Simulation summary

compound & space group & system & functional & remark & density of states N(E) averaged over approximately E$_F$ ± 0.4 eV [states/eV per atom] \\
\hline
Th$_3$Al$_2$ & P4/mbm & strontium atom occupying a thorium lattice site (14-fold site), 1 of 18 replaced & r2SCAN+SOC & doubtful: the cell's symmetry or starting geometry may have kept it from a lower structure & 1.002 \\
Ta$_3$CN$_2$ & Cm & - & PBEsol & - & 0.405 \\
IrPt$_2$PdSi$_4$ & Pm & - & PBEsol & - & 0.224 \\
ZrMoWN$_3$ & Cmc2$_1$ & - & WC & - & 0.302 \\
Sn$_3$SiGe$_4$ & P$\bar{4}$3m & phosphorus atom occupying a germanium lattice site, doped with 12.5% phosphorus & r2SCAN & - & 0.167 \\
MgIn2Sb & Cm & - & WC & - & 0.350 \\
HfZrCN & R3m & - & revPBE & - & 0.240 \\
Sc$_2$ZnAl & Fm$\bar{3}$m & neutral zinc vacancy, 32-atom simulation cell & PBE & - & 0.692 \\